First-principles data

[LDA (VWN)] PtPd5 [P-6m2], on the lattice of PtAg5: mean density of states in a window of roughly ±0.2 eV centred on E_F = 2.680 states/eV per atom
[rVV10] CrNiP [P-62m, #189]: enthalpy of formation = -0.38 eV per atom
[DFT-PBEsol] Au2SnSTe2 [P3m1, #156]: computed band gap E_g = 0.00 eV
[DFT-r2SCAN] Al3As2Sb [I-4m2, #119], under an applied pressure of 2 GPa: volume = 24.3 Å³/atom